| Compound | System | Theory | Remark | Result |
|---|---|---|---|---|
| amorphous GeS2 network | reaction Ge-S + H2O → Ge-OH + H-S of one molecule with one Ge-S bond, at one Ge–S–Ge bridge of 100° chosen for a low-energy transition state and product, scissile bond 2.14 Å, 3 S around the attacked Ge, 2 Ge around the leaving S | r2SCAN+rVV10 | a learned potential made the glass; the attacked bond doesn't fully break | zero-point correction to ETS, with the free gas and the empty glass as reference -0.05 eV; ΔZPE of reaction (vs. free molecule + bare glass) 0.01 eV |
| Si(001)-(2×1):Cl | reaction SiH2(g) + Cl* → SiH2Cl* (insertion in a surface bond) at a surface Ge atom next to Ge, 2.36 nm² surface cell | r2SCAN+rVV10 | a structure isn't fully relaxed | ZPE correction to the transition state energy, referenced to the separated reactants 0.16 eV; ZPE contribution to the adsorption energy of the precursor state before reaction 0.16 eV; ΔE_ZPE of the product state, referenced to the separated reactants 0.18 eV |
| sp²-bonded a-BN | reaction B-N + NH3 → B-NH2 + H-N of one molecule with one B-N bond, attack on B bonded to 3 N, cleaving one typical 1.46 Å bond to N that links 3 B, at 106° and 128° to that bond | r2SCAN+rVV10 | the glass is a bond-switching model; other bonds change too; the highest of 2 saddles | zero-point correction to ETS, with the free gas and the empty glass as reference 0.06 eV |
| hydrogenated amorphous silicon carbonitride (a-SiCN:H, 39 at.% H, Si36N22C28H54 cell) | reaction Si-N + HF → Si-F + H-N of one molecule with one Si-N bond, one representative scissile bond of 1.73 Å making angles of 100° and 131° at N, first shells: 1 H and 3 N around the attacked Si, 3 Si around the leaving N | r2SCAN+rVV10 | the glass is a bond-switching model; the attacked bond doesn't fully break; a higher saddle may lie on the way | zero-point correction to ETS, with the free gas and the empty glass as reference 0.05 eV |
| ordinary-density a-SiO2 constructed with a bond-switching algorithm | reaction Si-O + HF → Si-F + H-O of one molecule with one Si-O bond, single typical site: bond length 1.61 Å, Si under attack with 4 O neighbors, departing O with 2 Si neighbors and a bond angle of 141° | r2SCAN+rVV10 | the glass is a bond-switching model; the highest of 2 saddles | zero-point correction to ETS, with the free gas and the empty glass as reference 0.02 eV |
| H-covered (11-20) face of 4H-SiC | reaction SiH2(g) + H* → SiH3* (insertion in a surface bond) at a surface Si atom, 1.07 nm² surface cell | r2SCAN+rVV10 | a structure isn't fully relaxed | ZPE correction to the transition state energy, referenced to the separated reactants 0.08 eV; ZPE contribution to the adsorption energy of the precursor state before reaction 0.10 eV; ΔE_ZPE of the product state, referenced to the separated reactants 0.14 eV |
| amorphous SiOCN containing 11 atomic percent hydrogen (modeled as Si40O40N18C10H14) | reaction Si-N + HCl → Si-Cl + H-N of one molecule with one Si-N bond, for one 1.75 Å bond chosen to give a low-energy product, with 2 O plus 2 N around the Si under attack and 3 Si around the leaving N, at 125° and 126° to the bond | r2SCAN+rVV10 | the glass is a bond-switching model; the highest of 2 saddles; rough, as the saddle's unstable mode wasn't resolved | zero-point correction to ETS, with the free gas and the empty glass as reference 0.14 eV |
| Al(111) clean surface | reaction MoO2Cl2 → MoOCl2* + O* (dissociative adsorption), 1.10 nm² surface cell | r2SCAN+rVV10 | other bonds change too; the saddle covers only a later part of the step | ZPE correction to the transition state energy, referenced to the separated reactants 0.01 eV |
| hydrogenated amorphous silicon, with 10% H (modelled as H12Si108) | reaction Si-Si + HF → Si-F + H-Si of one molecule with one Si-Si bond, at one 2.49 Å bond picked for a low transition state, with the attacked Si bonded to 4 Si, and the leaving Si to 4 Si at angles of 82°, 111° and 132° to the bond | r2SCAN+rVV10 | a learned potential made the glass; other bonds change too; some cells of the glass have a lower form; the highest of 2 saddles | zero-point correction to ETS, with the free gas and the empty glass as reference -0.11 eV |
| hydrogen-free silicon oxycarbide glass with 9 atomic percent carbon (simulated as Si42C10O64) | reaction Si-O + H2O → Si-OH + H-O of one molecule with one Si-O bond, attack on Si bonded to 3 O and 1 C, cleaving one typical 1.63 Å bond to O that bridges 2 Si at 139° | r2SCAN+rVV10 | the glass is a bond-switching model; other bonds change too; the highest of 3 saddles; rough, as the saddle's unstable mode wasn't resolved | zero-point correction to ETS, with the free gas and the empty glass as reference 0.11 eV |
| Cu2O(100) surface bearing 5.6 bridging OH groups per nm², representing the native oxide of copper | reaction OH* + BuPO3H2 → O2P(OH)Bu* + H2O (BuPO3H2 = butylphosphonic acid), 1.43 nm² supercell | r2SCAN+rVV10 | - | ZPE correction to the transition-state energy, relative to the separated reactants -0.04 eV |
| bare GaN(10-10) | etch step PF3(g) → F (on 1 Ga) + PF2 (on 1 Ga and 1 N) (PF3 breaking its P-F bond), 0.99 nm² cell | r2SCAN+rVV10 | the saddle covers only a later part of the step | zero-point energy correction to the TS energy with respect to the isolated reactants 0.04 eV |
| uncovered TiN(100) surface | reaction Hf(NEtMe)4 → Hf(NEtMe)3* + NEtMe* (dissociative adsorption), 1.16 nm² surface cell | r2SCAN+rVV10 | crowded by its periodic images | ZPE correction to the transition state energy, referenced to the separated reactants -0.02 eV |
| fluorinated In2O3(111) surface of the bixbyite phase at a F coverage of 10.1 nm⁻² | etch step *InF4 + *O + HF(g) + HF(g) → *InF4-F + *O-H + HF(g) (HF splitting its H-F bond over InF4 and O, with a second HF as the proton's relay), 1.78 nm² surface cell | r2SCAN+rVV10 | the saddle covers only a later part of the step; the saddle may be that of another motion; the surface has many forms, and lower ones may exist | ZPE correction to the transition-state energy (vs. separated reactants) 0.18 eV |
| amorphous Al2SiO5 | reaction Si-O + HF → Si-F + H-O of one molecule with one Si-O bond, at one 1.57 Å bond picked for a low transition state, with the attacked Si bonded to 4 O, and the leaving O to 1 Si and 1 Al at an angle of 121° to the bond | r2SCAN+rVV10 | a learned potential made the glass; other bonds change too; rough, as the saddle's unstable mode wasn't resolved; the attacked bond doesn't fully break | zero-point correction to ETS, with the free gas and the empty glass as reference 0.04 eV |
| mono-Cl-terminated Ge(100)-(2×1) (one Cl bonded to each dimer atom) | etch step (*Ge)GeCl3 + Cl(g) → *Ge• + GeCl4(g) (Cl• breaking the last Ge-Ge back bond; once the site has reacted with 2 Cl2), 1.28 nm² surface cell | r2SCAN+rVV10 | includes the strain of a crowded layer; without the halogen atom's spin-orbit coupling | ZPE correction to the transition-state energy (vs. separated reactants) 0.01 eV; zero-point energy contribution to the adsorption energy prior to reaction 0.01 eV; ΔZPE of reaction (separated reactants → separated products) 0.02 eV |